Computed values

Task: estimate the LDA (VWN) result for Mg3HgTeSe3 (R3m) (remark: doubtful: it includes the strain energy of another functional's geometry).
Answer: mixing enthalpy with respect to P-43m Mg3HgTe4 and P-43m Mg3HgSe4 11.82 meV per atom